Compound; Case; Functional; Remark; Result
gaseous RhOI; name: iodooxorhodium; B2GP-PLYP-D3(BJ)//ωB97X-D3(BJ); "not checked against measurements; a ground state's spin is unsure"; adiabatic IP 9.28 eV
gaseous SiF2Cl; name: chlorodifluorosilyl radical; r²SCAN-D4//ωB97X-D3(BJ); -; adiabatic IP 8.69 eV
gaseous CuCp(NMe3); name: (cyclopentadienyl)(trimethylamine)copper; PBE0-D3(BJ)//ωB97X-D3(BJ); not checked against measurements; adiabatic IP 6.51 eV
gaseous LaCl(NEtMe); name: chloro(ethylmethylamido)lanthanum; ωB97M-V//ωB97X-D3(BJ); not checked against measurements; adiabatic IP 4.98 eV
gaseous SeH(OtBu); name: (tert-butoxo)hydridoselenium; r²SCAN-D4//ωB97X-D3(BJ); "not checked against measurements; the ion is at best metastable"; adiabatic IP 8.04 eV
gaseous SiBr2I2; name: dibromodiiodosilane; B2GP-PLYP-D3(BJ)//ωB97X-D3(BJ); not checked against measurements; "adiabatic ionization energy (rearranged cation) 9.25 eV; vertical electron affinity 0.51 eV; adiabatic electron affinity Eea 1.58 eV; anion vertical detachment energy 2.68 eV"
gaseous IrO2(OH)2; name: dihydroxodioxoiridium; CCSD(T)//ωB97X-D3(BJ); not checked against measurements; "adiabatic IP 9.20 eV; vertical electron affinity 1.93 eV; adiabatic electron affinity Eea 3.34 eV; anion vertical detachment energy 5.37 eV"
gaseous BiMe3; name: trimethylbismuth; CCSD(T)//ωB97X-D3(BJ); -; adiabatic IP 8.02 eV
gaseous IrCl2Br; name: bromodichloroiridium; B2GP-PLYP-D3(BJ)//ωB97X-D3(BJ); "not checked against measurements; a ground state's spin is unsure"; "adiabatic IP 9.28 eV; adiabatic electron affinity Eea 3.33 eV; anion vertical detachment energy 3.56 eV"
gaseous AlH2(NHMe); name: dihydrido(methylamido)aluminium; CCSD(T)//ωB97X-D3(BJ); not checked against measurements; adiabatic IP 8.74 eV
gaseous GaMe(NMe2)2; name: bis(dimethylamido)(methyl)gallium; PBE0-D3(BJ)//ωB97X-D3(BJ); not checked against measurements; adiabatic IP 7.11 eV
gaseous Si(tBu)F; name: (tert-butyl)fluorosilicon; ωB97M-V//ωB97X-D3(BJ); not checked against measurements; adiabatic IP 8.01 eV